formula	case	functional	remark	isotropic ¹⁴N hfcc [MHz]	axial part b of the ¹⁴N hyperfine interaction (A∥ = a_iso + 2b) [MHz]	¹⁴N nuclear quadrupole coupling constant [MHz]	Voronoi spin population of the atom [electrons]
aluminum nitride	Zn_Al-Zn_Al, charge 0, spin 1, about Cs symmetry, nucleus: N with 3 Al at 1.90 Å and 1 Zn at 2.30 Å, 3.16 Å from the atom with the most spin	DD-PBE0 on HSE06 geometries	sensitive to the k-mesh	9.64	15.5	5.42	0.654